Compound; System; Functional; Remark; ¹⁷O quadrupole coupling constant (C_Q) [MHz]
amorphous InGaZnO4 with a low mass density of 5.24 g cm⁻³; "O atom (bonded to 1 In, 1 Ga and 1 Zn; 3.92 Å from the defect) at an O vacancy holding one H (charge +1; as H on metal; the missing O was bonded to 1 Ga and 2 Zn; nearest metals Ga at 1.6 Å, Zn at 2.0 Å, Zn at 2.1 Å, Zn at 3.4 Å and Ga at 3.6 Å)"; HSE06 on r2SCAN geometries; "such values missed their lab check; a learned potential made the glass"; 2.88